- loss of one Cl atom from adsorbed MoCl$_{4}$ to the Mo(110) surface, leaving MoCl$_{3}$* and Cl*, at an aluminum precoverage of 14.3 atoms per nm², 1.12 nm² cell: r2SCAN+rVV10//rev-vdW-DF2 (remark: the same calculation in rev-vdW-DF2 missed its lab check on clean surfaces' barriers; further bonds break past the saddle) E$_{a}$,app (from the gas-phase reactant) -3.21 eV, E$_{TS}$(covered) − E$_{TS}$(clean), both relative to the gas phase 2.52 eV